Computed values

formula  symmetry  case  functional  energy at which optical absorption first reaches 10 per micrometre [eV]  power reflection coefficient at 589 nm [%]  refractive index n (λ = 589 nm)  589 nm extinction coefficient  refractive index n (λ = 193 nm)  193 nm extinction coefficient
Cs₂LiAgBr₄  P4mm, No. 99  -  DFT-HSE06  5.206  7.402  1.748  0.000  2.176  0.329
Hg₂Mg₃Se₃Te₂  Cm, No. 8  -  DFT-r2SCAN  2.249  24.47  2.888  0.423  2.101  1.710
Ga3NP2  I-4m2  -  DFT-r2SCAN  2.314  29.73  3.367  0.310  2.113  2.973
GaGeS₃  P-31m, No. 162  -  M06-SX  3.180  23.30  2.866  0.000  2.837  1.694
InGa2Al5N8  C222  neutral Al-on-Ga antisite, 32-atom cell  DFT-PBEsol  3.852  17.43  2.433  0.000  2.801  1.372
MgHfTiO₅  Cmc2₁, No. 36  -  DFT-HSE06  5.368  10.86  1.983  0.000  2.006  0.809
Te₂SeSO₈  Cm, No. 8  -  DFT-PBEsol  3.102  17.53  2.441  0.000  1.873  1.186
NaLiTi₂Ir₂Sn₂  P-4m2, No. 115  -  DFT-r2SCAN  1.708  57.34  6.050  2.649  1.833  2.196